First-principles data

The (112) surface of Ta2Os (I4/mmm) was studied in DFT-r2SCAN, where its work function equals 3.63 eV. Within DFT-r2SCAN, the (0001) surface of BaAgGe (P63/mmc) is found to have a work function of 1.55 eV. The (211) surface of Ca6GaAsO2 (Fm-3m) was studied in DFT-r2SCAN, where its work function equals 2.53 eV. Within DFT-PBE, the (101) surface of BaNi2P2 (barium nickel phosphide) (I4/mmm) (ISPIN = 1) is found to have a work function of 4.14 eV.